gaseous Hf(OMe)4(NMe3)⁺, doublet, in loosely held pieces, cation of: tetramethoxo(trimethylamine)hafnium
functional: ωB97X-D3(BJ)
zero-point energy: 7.822 eV

gaseous SeMe(NEt2)⁻, doublet, in loosely held pieces, anion of: (diethylamido)(methyl)selenium
functional: ωB97X-D3(BJ)
zero-point energy: 4.687 eV

gaseous VCpF, name: (cyclopentadienyl)fluorovanadium
functional: ωB97X-D3(BJ)
zero-point energy: 2.357 eV

gaseous V(NtBu)F3⁺, doublet, cation of: (tert-butylimido)trifluorovanadium
functional: ωB97X-D3(BJ)
remark: the ion is at best metastable
zero-point energy: 3.591 eV

gaseous Fe(CO)3(thf)⁺, quartet, cation of: tricarbonyl(tetrahydrofuran)iron
functional: ωB97X-D3(BJ)
remark: a ground state's spin is unsure
zero-point energy: 3.866 eV

gaseous Hf(NMe2)3(NSi2H6)⁻, doublet, anion of: tris(dimethylamido)(disilylamido)hafnium
functional: ωB97X-D3(BJ)
remark: the ion is at best metastable
zero-point energy: 8.145 eV

gaseous Y(NHMe)3, name: tris(methylamido)yttrium
functional: ωB97X-D3(BJ)
zero-point energy: 4.331 eV

gaseous MgCl(NEtMe), name: chloro(ethylmethylamido)magnesium
functional: ωB97X-D3(BJ)
zero-point energy: 3.033 eV

gaseous Cr(CO)4(PH3)⁻, doublet, anion of: tetracarbonyl(phosphine)chromium
functional: ωB97X-D3(BJ)
zero-point energy: 1.665 eV